{"compound": "herzenbergite (SnS)", "system": "cobalt-on-tin substitution (CoSn), substitution level 1/16", "method": "r2SCAN+rVV10", "total magnetization of the cell [Bohr magnetons]": 3, "largest on-site spin moment [Bohr magnetons]": 2.353}
{"compound": "PdAu2Sn4", "space_group": "C2/m", "method": "PBEsol", "formation energy from the elements [eV per atom]": -0.3}
{"compound": "Ta2AuAl", "space_group": "No. 99", "system": "(1 1 0)-oriented surface, 10.1 Å thick", "method": "PBEsol", "work function φ [eV]": 4.5}
{"compound": "SrO2", "system": "(100) film, about 10 Å thick, with S for the outermost O", "method": "HSE06", "ionization energy [eV]": 6.0}
{"compound": "TaNb2W3", "space_group": "No. 123", "system": "(1 1 0)-oriented surface, 9.1 Å thick", "method": "r2SCAN+SOC", "surface formation energy [J/m^2]": 2.9}
{"compound": "Pd8In", "space_group": "No. 139", "method": "LAK", "calculated E_gap [eV]": 0.0}
{"compound": "RuWO5", "space_group": "No. 51", "system": "neutral fluorine in an interstitial position (F_i), cell size N_atoms = 28", "method": "MS0", "density of states within about 0.4 eV of the Fermi energy [states/eV per atom]": 0.182}
{"compound": "TaMo2SeS5", "space_group": "No. 8", "method": "vdW-DF2", "density of states within about 0.4 eV of the Fermi energy [states/eV per atom]": 0.345}
{"compound": "ZrNi5Al4", "space_group": "P4/mmm", "system": "neutral Ni vacancy (site 3 of 3), 40-atom cell", "method": "TM", "density of states within about 0.4 eV of the Fermi energy [states/eV per atom]": 0.577}
{"compound": "Y2ScGa2", "space_group": "No. 127", "system": "indium-on-gallium substitution (InGa), substitution level 1/12", "method": "HSE06", "density of states within about 0.4 eV of the Fermi energy [states/eV per atom]": 0.645}
{"compound": "Y2ScZn", "space_group": "No. 99", "method": "r2SCAN+SOC", "density of states within about 0.4 eV of the Fermi energy [states/eV per atom]": 1.173}
{"compound": "Sc3GaO", "space_group": "P63/mmc", "system": "(10-10) surface, 10.5 Å film", "method": "r2SCAN", "surface formation energy [J/m^2]": 1.3}